First-principles data

When the reaction 2 Ni(CH2CHCH2)Cp(g) + 17/2 [AlH(CH3)2]2(g) → Ni2Al3(s) + 2 Al(CH2CHCH2)(CH3)2(g) + 2 AlCp(g) + 10 Al(CH3)3(g) + 17/2 H2(g) is calculated with rev-vdW-DF2 (remark: this method missed its lab check, putting depositions too far uphill), the electronic reaction energy is 2.71 eV, the reaction free energy with each gas at 1 bar (200 °C) is -6.02 eV, the reaction free energy with each gas at 1 bar (300 °C) is -7.69 eV and the reaction free energy with each gas at 1 bar (400 °C) is -9.36 eV.

When an F atom (in F3S; bonded to S; F-S 1.59 Å) of reacted SF4 (split into F3S (on Ge) and F (on Si)) on Si0.5Ge0.5(100)-(2×1), with one H on each dimer atom (coverage 0.82 per nm²) is calculated with HSE06 ΔSCF on r2SCAN+rVV10 geometries (remark: not checked against measurements; one random arrangement of the alloy; other products may be lower; less sure, as electrons probably drifted into a level that the hole pulls down), the core-level F 1s binding-energy shift (relative to F bonded to S in gaseous SF4, a mean over 4 such atoms) is -2.90 eV.

When an ordered monolayer of the carboxylic acid C13H23F3O2 (R-COOH → RCOO* + ½ H2, R = 12,12,12-trifluorododecyl) on bare W(110) substrate is calculated with rev-vdW-DF2 (remark: this kind of calculation missed its lab check; at one density or more, a carboxylate has bent over, and binds through its carbon too), the packing density with the lowest energy per molecule (out of 3.54, 4.04 and 4.72) is 3.54 molecules/nm².

We ran r2SCAN with half a core hole on an O atom (neighbours Ga at 1.83 Å (which has 4 O), In at 2.06 Å (5 O), In at 2.11 Å (5 O); 2.66 Å from the defect) at an O vacancy (charge +2; the missing O was bonded to 2 In and 1 Ga; nearest metals In at 2.3 Å, Ga at 2.6 Å, In at 2.8 Å, Zn at 3.0 Å and In at 3.8 Å) in amorphous mixed oxide of indium, gallium and zinc in the atomic proportions 4:1:1 (broadening = 1 eV, energy calibrated to expt. ZnO peak) (remark: not checked against measurements; a learned potential made the glass) and found that its peak cross-section of the O K-edge absorption (1st of 2 peaks) is 0.94 Mb and its peak cross-section of the O K-edge absorption (2nd of 2 peaks) is 1.05 Mb.

We ran B3LYP-D4/C-PCM with 12 explicit outer waters on [Hf(C4H2O4)(OH)2(H2O)5](aq) (dodecahedral, singlet, ligand bound by 1 carboxyl O; ligand, in any protonation state: maleate) and found that its mean bond length from Hf to the ligand's carboxyl O is 2.159 Å, its mean bond length from Hf to hydroxide is 2.084 Å, its mean bond length from Hf to water is 2.320 Å, its number of hydrogen bonds donated to the outer waters is 7 and its number of hydrogen bonds accepted from the outer waters is 9.

When atomic H adsorbed on Si-terminated C54-TiSi2(111) precovered with 6.6 I per nm² (1.36 nm² cell) is calculated with r2SCAN+rVV10//rev-vdW-DF2 (remark: the same calculation in rev-vdW-DF2 missed its lab check on clean surfaces; the surface itself rearranges), the formation energy (against H2(g)) is -0.08 eV and the change in adsorption energy from the clean surface (positive if weaker) is 0.23 eV.

We ran r2SCAN ΔSCF on r2SCAN+rVV10 geometries on an N atom (in C8H24MoN4; bonded to 2 C and Mo; one of 3 alike) of reacted Mo(NMe2)4 (inserted into a surface Si-O bond) on amorphous SiO2 surface at a coverage of 4.1 F atoms per nm² (adsorbate coverage of 0.69 per nm²) (remark: not checked against measurements; one small patch, and a learned potential made the glass; the surface is metastable, as it has a lower form; other products may be lower) and found that its core-level N 1s binding-energy shift (relative to N bonded to 2 C and Mo in gaseous Mo(NMe2)4) is 0.06 eV, its initial-state part of the N 1s shift (relative to N bonded to 2 C and Mo in gaseous Mo(NMe2)4) is 0.81 eV and its final-state (screening) part of the N 1s shift (relative to N bonded to 2 C and Mo in gaseous Mo(NMe2)4) is -0.75 eV.

We ran r2SCAN+rVV10 on the band of the bend of OH bonded to three La (mixed with the bend of OH bonded to two La; the 2nd highest in wavenumber of 4 such; one mode per cell) at the reacting site before the step O-H* + HfCl4 → O-HfCl3* + HCl on hydroxylated hexagonal La2O3(0001), with 10.0 OH per nm² (1.2 nm² cell) (remark: one of several forms of this termination) and found that its share of the named motion in the band is 57 %.

When an In atom (bonded to 5 O; 3.92 Å from the defect) at interstitial H (charge +1; as a hydroxyl; nearest metals Zn at 2.4 Å, In at 2.6 Å, In at 2.7 Å, In at 2.8 Å and In at 3.4 Å) in amorphous In-Ga-Zn oxide (In:Ga:Zn = 3:1:1) is calculated with LAK on r2SCAN geometries (remark: such values missed their lab check, which had only other elements; a learned potential made the glass), the quadrupole coupling C_Q of ¹¹⁵In is 278 MHz.

When a Zn atom (bonded to 4 O; 3.48 Å from the defect) at an O vacancy holding one H (charge +1; as H on metal; the missing O was bonded to 2 In and 2 Zn; nearest metals Zn at 2.0 Å, Zn at 2.0 Å, In at 2.2 Å, In at 2.9 Å and Zn at 3.2 Å) in amorphous InZnO_x (In/Zn = 1/5) is calculated with r2SCAN meta-GGA (remark: such values missed their lab check; a learned potential made the glass), the quadrupole coupling C_Q of ⁶⁷Zn is -14.8 MHz and the field-gradient asymmetry η is 0.68.

We ran r2SCAN on HSE06 geometries on a scandium substitutional on silicon in 4H-SiC (4H polytype, charge 0, spin 1/2, on the quasi-cubic site of Si, about Cs symmetry, nucleus: C with 3 Si at 1.86 to 1.88 Å and 1 Sc at 2.16 Å, with the most spin) (remark: in a test radical the isotropic part was over 25% off the all-electron value) and found that its isotropic ¹³C hyperfine coupling a is 78.2 MHz and its axial ¹³C hyperfine coupling b (A∥ = a + 2b) is 46.4 MHz.

We ran LC-ωPBE-D3(BJ)/SMD//B3LYP-D4 with no outer waters on the aqueous conversion of [Ce(C3H2O4)(OH)(H2O)4]⁺ (distorted pentagonal bipyramidal, singlet, ligand bound by 2 carboxyl O) to [CeO(C3H3O4)(H2O)5]⁺ (pentagonal bipyramidal, singlet, ligand bound by 1 carboxyl O, protonated at carboxyl O) (balanced by liquid water; ligand, in any protonation state: malonate) (remark: not checked against measurements) and found that its standard Gibbs energy change at 25 °C is -4.1 kJ/mol.

When an O atom (bonded to 2 Hf at 2.10 to 2.11 Å and 2 Mo at 2.12 to 2.18 Å; 2.6 Å from the defect's centre; 1.7 Å into the monoclinic HfO2(010) from the electrode's outer plane) at interstitial O (1.5 Å outside the electrode's outer plane) in a stack of Mo(110)/monoclinic HfO2(010)/Mo(110) with an excess of 5.6 O atoms nm⁻² is calculated with r2SCAN ΔSCF (remark: atoms' shifts narrowly missed their lab check; one small model of the interface; the oxide's binding energies are probably too high), the core-level O 1s binding energy (from the Fermi level, calibrated to one measured line) is 530.59 eV.

We ran r2SCAN meta-GGA on Hf on Si's site next to O on N's site in beta-Si3N4 (P63/m) (charge +1, on the N site with 3 Si at 1.73 Å) (remark: such values missed their lab check) and found that its initial-state Si 2p binding-energy shift from the perfect crystal (one atom 2.3 Å from the defect's centre) is 1.30 eV, its initial-state Si 2p binding-energy shift from the perfect crystal (one atom 2.4 Å from the defect's centre) is 1.08 eV, its initial-state N 1s binding-energy shift from the perfect crystal (one atom 2.4 Å from the defect's centre) is 0.26 eV, its initial-state N 1s binding-energy shift from the perfect crystal (one atom 2.5 Å from the defect's centre) is 1.44 eV, its initial-state N 1s binding-energy shift from the perfect crystal (mean over 2 atoms 2.6 Å from the defect's centre) is -0.01 eV and its initial-state N 1s binding-energy shift from the perfect crystal (mean over 2 atoms 2.9 Å from the defect's centre) is 0.80 eV.

We ran rev-vdW-DF2 on Zr(CH3O)(MeCp)2(CH3) adsorbed on Al-terminated D023-ZrAl3(110) (remark: this method missed its lab check on binding energies) and found that its harmonic free energy of adsorption at 10 Pa (200 °C) is 0.31 eV, its harmonic free energy of adsorption at 10 Pa (300 °C) is 0.63 eV and its harmonic free energy of adsorption at 10 Pa (400 °C) is 0.95 eV.

We ran r2SCAN meta-GGA on diffusion of the Ti self-interstitial along the coincidence interface of C54 TiSi2(001) with Si-terminated 3C-SiC(111) (matched at 3:7 surface cells, rotated by 10.7°, SiC strained by 1.6% and 1%, with a the shortest axis and c the longest) (remark: this method missed its lab check; an idealized interface) and found that its segregation energy from the same defect in bulk TiSi2 (negative if bound) is -1.96 eV.